With CCSD(T) at the basis limit, we obtain for a single molecule of H3Si-OSiH3 a silicon–oxygen bond energy of 5.621 eV, a net energy change for the reaction with atomic F of -0.909 eV and a ΔE for the reaction with a CF radical of -1.785 eV.
With CCSD(T) at the basis limit, we obtain for HF2Si-OSiF3 a silicon–oxygen bond energy of 6.590 eV, a net energy change for the reaction with atomic F of -0.569 eV and a ΔE for the reaction with a CF radical of -1.014 eV.